Calculated properties

formula & symmetry & system & theory & result \\
\hline
AlTe (aluminum monotelluride) & Fm-3m & +0.75% uniaxial strain along [001] & HSE & lowest zone-center optical phonon frequency (negative if imaginary) 110.5 cm-1 \\
Rh5Cu & P4/mmm & at 16 GPa & GGA-PBEsol & lowest zone-center optical phonon frequency (negative if imaginary) 106.0 cm-1 \\
LaFBrI & R3m & - & BEEF-vdW & lowest zone-center optical phonon frequency (negative if imaginary) 68.73 cm-1 \\
Cd2ZnSeTe2 & P3m1 & - & r²SCAN & lowest zone-center optical phonon frequency (negative if imaginary) 27.22 cm-1; mean phonon thermal conductivity κph at a temperature of 300 K 4.747 W m⁻¹ K⁻¹; κL (⊥ c, 300 K) 4.895 W m⁻¹ K⁻¹; lattice thermal conductivity (κxx + κyy + κzz)/3 at 300 K with one isotope per element 4.822 W m⁻¹ K⁻¹ \\
KNaTeBr4Cl2 & C2 & - & r²SCAN & lowest zone-center optical phonon frequency (negative if imaginary) 17.17 cm-1 \\
BaPtWO6 & P312 & - & PET-OMat-S (machine-learned potential) & lowest zone-center optical phonon frequency (negative if imaginary) 81.95 cm-1 \\
Na2CuAsS4 & I-42m & on the lattice of Na2CuSbS4 & HSEsol & lowest zone-center optical phonon frequency (negative if imaginary) 71.79 cm-1 \\
YScCuAg & P4mm & - & GGA-PBEsol & lowest zone-center optical phonon frequency (negative if imaginary) 98.87 cm-1; c-axis resistivity due to electron-phonon scattering at 300 K 41.66 uOhm cm; electron-phonon coupling strength λ 0.394; conduction-electron mean free path at 300 K 4.942 nm \\
Na2Ga2SSe3 & C2 & - & GGA-PBEsol & lowest zone-center optical phonon frequency (negative if imaginary) 55.88 cm-1; direction-averaged optical dielectric constant 5.416; directionally averaged long-wavelength refractive index 2.327 \\
HfV2In4 & I4/mmm & - & r²SCAN & lowest zone-center optical phonon frequency (negative if imaginary) 57.22 cm-1 \\
Ta4Cr3 & P6/mmm & +3.6% uniaxial strain along [0001] & HSE & lowest zone-center optical phonon frequency (negative if imaginary) 95.67 cm-1 \\
YHBrI & P6_3mc & +1% uniaxial strain along [0001] & rVV10 & lowest zone-center optical phonon frequency (negative if imaginary) 16.57 cm-1 \\
Al4NP2As & Pmm2 & - & GGA-PBEsol & lowest zone-center optical phonon frequency (negative if imaginary) 87.76 cm-1 \\
Cd4HgTe5 & R3m & +1.5% shear strain between [11-20] and [0001] & Stillinger-Weber (force field) & lowest zone-center optical phonon frequency (negative if imaginary) 26.74 cm-1 \\
BeCdGe2P4 & I-4 & - & HSE & lowest zone-center optical phonon frequency (negative if imaginary) 97.04 cm-1 \\
211 MAX phase Ta2AlC & - & -2% biaxial strain in the (11-20) plane & GGA-PBEsol & lowest zone-center optical phonon frequency (negative if imaginary) 68.39 cm-1 \\